First-principles data

| formula | theory | Nb-L bond length in the reactant (L = leaving ligand, bound through P) [Å] | sum of Wiberg-Mayer bond orders to the leaving ligand | inverse compliance constant of the breaking bond [N/m] | sum of Bader atomic charges over the leaving ligand in the reactant [e] | electronic dissociation energy to unrelaxed fragments [kJ mol⁻¹] |
|---|---|---|---|---|---|---|
| gas-phase reaction NbF5(PH3) → NbF5 + PH3 | PBE0-D3(BJ) | 2.816 | 0.36 | 54 | 0.16 | 87 |